DFT results

According to r2SCAN, LaCl in R-3m has a density of 4.20 g/cm³, a cohesive energy of 4.41 eV/atom and a states at Fermi level of 0.249 per eV per atom.
At the r2SCAN level, LiCo₂Se₂ in P4̄m2, No. 115 shows a density of 5.03 g/cm³, an energy above competing phases of 119 meV/atom, a cohesive energy of 3.71 eV/atom and a states at Fermi level of 0.39 per eV per atom.
At the r2SCAN level, AgAlSiS₄ in I4̄, No. 82 shows a density of 3.23 g/cm³, an energy above competing phases of 10 meV/atom and a cohesive energy of 4.11 eV/atom.
When Cs2O (R-3m) is measured, the density is 4.65 g/cm³ (hexagonal, 298 K) and the cohesive energy is 723 kJ/mol, or 2.5 eV per atom (atomization energy of the solid, per formula unit). According to r²SCAN+rVV10, anti-CdCl2-type Cs₂O in R3̄m, No. 166 has a density of 4.89 g/cm³ and a cohesive energy of 2.66 eV/atom.